Mo2ReS5Te (space group Cm, No. 8) by MS-PBEl (remark: doubtful: it includes the strain energy of another functional's geometry) -> heat of formation -0.49 eV per atom
In2Te4S (space group C2/m, No. 12) by rev-vdW-DF2 -> heat of formation -0.13 eV per atom
Sc8Te3Se (space group Amm2) by HSE06 -> heat of formation -0.88 eV per atom
Mg5VRh6 (space group Cmmm, No. 65) by vdW-DF-C09 (remark: doubtful: it includes the strain energy of another functional's geometry) -> heat of formation -0.46 eV per atom
Ca2AgAu3Ge2S8 (space group P2, No. 3) by SCAN+rVV10 (remark: doubtful: it includes the strain energy of another functional's geometry) -> heat of formation -0.80 eV per atom
HgVO3 (space group P-1, No. 2) by r2SCAN+D3(BJ) -> heat of formation -1.89 eV per atom
Pt2PdB (space group Cmcm, No. 63) by PBEsol -> heat of formation -0.24 eV per atom
TiSn2TaS8 (space group P2/m, No. 10), two-dimensional crystal, 1 layer by optPBE-vdW -> heat of formation -0.80 eV per atom
ScInZnSe3 (space group P21/m) by N12 (remark: doubtful: it includes the strain energy of another functional's geometry) -> heat of formation -0.86 eV per atom
ordered Mg0.75Cd0.25HfBi (space group Amm2, No. 38) by PET-OMat-S (machine-learned potential) -> heat of formation -0.16 eV per atom
Cs2KRhCl6 (space group Fm-3m, No. 225) by PBEsol -> heat of formation -1.55 eV per atom
Zr2PtGeSi (space group C2/m, No. 12) by PBEsol -> heat of formation -1.06 eV per atom